First-principles data

Within PET-OMat-S (machine-learned potential), Ta_Ti (site 2 of 2) in Ti₃La₄O₁₂ (space group R-3) (1 out of 6) is found to have a substitution energy E_sub of 0.5 eV. Within HSE06, neutral V_Br in Tl₅Te₂Br (space group I4/mcm) (32 atoms per supercell) is found to have a calculated HOMO-LUMO gap of 0.000 eV. YMg₆Ca (space group P4/mmm) was studied in LAK, where its electronic DOS in a window of about ±0.4 eV centered on the Fermi energy equals 0.641 states/eV per atom. Within LDA, Pd_Ge in L12 Fe₃Ge (1 out of 8) (remark: doubtful) is found to have a total spin moment per cell of 53.63 μB. Within r²SCAN, neutral Hᵢ in Sn₄Ir (space group C2/m) (30 atoms per supercell) is found to have an electronic DOS in a window of about ±0.4 eV centered on the Fermi energy of 0.318 states/eV per atom. Zr5TiN6 (space group P-3m1) was studied in PBEsol, where its electronic DOS in a window of about ±0.4 eV centered on the Fermi energy equals 0.340 states/eV per atom. Within AM05, Ti₂WSiC₄ (space group Pm) is found to have an electronic DOS in a window of about ±0.4 eV centered on the Fermi energy of 0.356 states/eV per atom. Within HLE17, Ag₃KF₆ (space group Cmmm) is found to have an electronic DOS in a window of about ±0.4 eV centered on the Fermi energy of 0.432 states/eV per atom. Within MS-PBEl, a (110) thin film of GaZnScCa (thickness t ≈ 7 Å) is found to have a WF of 3.5 eV. Within r²SCAN+rVV10, neutral Zrᵢ in Zr₂Hf₂S₃Se₅ (space group P1) (48-atom supercell, elemental reference states) is found to have an energy of formation of -1.8 eV. Within r²SCAN+rVV10, the NiCoLaP₂(100) surface (space group I-4m2) (slab thickness = 5.7 Å) is found to have a calculated E_gap of 0.0 eV. Within HSE06, neutral Na_Sn (3-fold site) in Sn₂NaKCl₆ (space group R3) (30-atom supercell, elemental reference states) (remark: doubtful: it includes the strain energy of another functional's geometry) is found to have an energy of formation of -1.2 eV. Within PBEsol, NpCu2Ge2 (space group I4/mmm) is found to have a total magnetic moment per atom of 0.8 Bohr magnetons per atom. Neutral Mo_Sn in Sn₂Mo₃V₃ (space group R32) (32 atoms per supercell) was studied in r²SCAN+SOC, where its electronic DOS in a window of about ±0.4 eV centered on the Fermi energy equals 0.589 states/eV per atom. Within HSE06, a (101) film of Lu2BiO2 (about 7 Å thick (on the ordered crystal's own axes), with Sc for the outermost Lu) (remark: doubtful) is found to have a WF of 3.1 eV. CrPdO₄ (space group Cmmm) was studied in PBEsol, where its electronic DOS in a window of about ±0.2 eV centered on the Fermi energy equals 0.383 states/eV per atom, its spin polarisation near the Fermi level equals 25.31 % and its highest spin magnetic moment among all atomic sites equals 1.469 μB. In_Cu in AlCuPt₂ (space group P4/mmm) (1 out of 8) was studied in PET-OMat-S (machine-learned potential), where its substitution energy E_sub equals 0.3 eV. Within r²SCAN, Cl_C (site 3 of 4) in Nb₂Ta₅C₇ (space group R-3m) (14.3% Cl doping) is found to have an electronic DOS in a window of about ±0.4 eV centered on the Fermi energy of 0.303 states/eV per atom. As substituting for Sc in Sc4C3 (space group I-43d) (1 in 16) was studied in PBEsol, where its substitution energy E_sub equals 2.5 eV. Within PBEsol, neutral V_Al (site 2 of 2) in Al₃TaLaSr₃O₁₂ (space group Amm2) (40-atom supercell, elemental reference states) is found to have an energy of formation of 13.0 eV. Ga₂MgPt₂ (space group Cm) was studied in HSE12s+SOC, where its calculated E_gap equals 0.0 eV. the CoFeSi(010) surface (space group Pnma) (slab thickness = 7.4 Å) was studied in HISS (remark: doubtful), where its WF equals 4.5 eV. Within PBEsol, PbSr₃Sb₂O (space group I4mm) (remark: doubtful) is found to have an effective mass of electrons of 0.51 m0. Zn_Ge in NiSr₂Ge (space group R3m) (1 out of 7) was studied in r²SCAN, where its substitution energy E_sub equals 1.1 eV.